First-principles data

[HSE] monoclinic HfO2 (P21/c), Ni on Hf's site, net spin 2 μB at charge +2 and 1 μB at charge +1 (remark: the same atoms are lower as another defect; such values missed their lab check): effective mode energy in charge state +2, one-dimensional +2/+1 configuration coordinate = 27 meV, Franck–Condon relaxation energy in charge state +1 after a vertical transition from charge state +2 = 0.99 eV, Huang–Rhys factor S for relaxation in charge state +1 from the geometry of charge state +2 = 27, effective mode energy in charge state +1, one-dimensional +2/+1 configuration coordinate = 30 meV
[HISS] α-quartz SiO₂ (P3₂21), Si-site vacancy (V_Si), net spin moment: 1 μB for charge -3, 0 μB for charge -4, metastable defect configuration for charge -4 (remark: an unsure charge correction; one vibration describes it poorly; such values missed their lab check): effective mode energy in charge state -3, one-dimensional -3/-4 configuration coordinate = 18 meV, Huang–Rhys factor S for relaxation in charge state -4 from the geometry of charge state -3 = 54, effective mode energy in charge state -4, one-dimensional -3/-4 configuration coordinate = 36 meV, emission bandwidth at 0 K for electron capture by a center of charge -3 = 0.51 eV
[r²SCAN] bixbyite In₂O₃, S on the O site (S_O), net spin moment: 0 μB for charge +4, 1 μB for charge +3, metastable defect configuration for charge +4 (remark: the same atoms are lower as another defect; one charge is never the lowest (negative U); one vibration describes it poorly; one charge would lose its carrier to a band; such values missed their lab check): effective mode energy in charge state +4, one-dimensional +4/+3 configuration coordinate = 42 meV, effective mode energy in charge state +3, one-dimensional +4/+3 configuration coordinate = 23 meV
[HISS] InGaZnO4 (P2/m), interstitial F, with its cations ordered, net spin 3 μB at charge +2 and 2 μB at charge +1, in a metastable form at charge +1 (remark: the same atoms are lower as another defect; such values missed their lab check): effective mode energy in charge state +2, one-dimensional +2/+1 configuration coordinate = 24 meV, Franck–Condon relaxation energy in charge state +1 after a vertical transition from charge state +2 = 1.59 eV, Huang–Rhys factor S for relaxation in charge state +1 from the geometry of charge state +2 = 48, effective mode energy in charge state +1, one-dimensional +2/+1 configuration coordinate = 30 meV, emission bandwidth at 0 K for electron capture by a center of charge +2 = 0.54 eV
[r²SCAN] β-Si₃N₄ (P6₃/m), N-on-Si antisite (N_Si), total magnetization (μB): 1 for q = +2, 0 for q = +1 (remark: a lower electronic state was found; one vibration describes it poorly; one charge would lose its carrier to a band; such values missed their lab check): effective mode energy in charge state +2, one-dimensional +2/+1 configuration coordinate = 42 meV, Huang–Rhys factor S for relaxation in charge state +1 from the geometry of charge state +2 = 17, effective mode energy in charge state +1, one-dimensional +2/+1 configuration coordinate = 53 meV, emission bandwidth at 0 K for electron capture by a center of charge +2 = 0.41 eV
[HSE] monoclinic ZrO₂, Ge on the Zr site (Ge_Zr), total magnetization (μB): 1 for q = +1, 0 for q = 0 (remark: such values missed their lab check): effective mode energy in charge state +1, one-dimensional +1/0 configuration coordinate = 34 meV, Franck–Condon relaxation energy in charge state 0 after a vertical transition from charge state +1 = 1.23 eV, Huang–Rhys factor S for relaxation in charge state 0 from the geometry of charge state +1 = 28, effective mode energy in charge state 0, one-dimensional +1/0 configuration coordinate = 39 meV, emission bandwidth at 0 K for electron capture by a center of charge +1 = 0.58 eV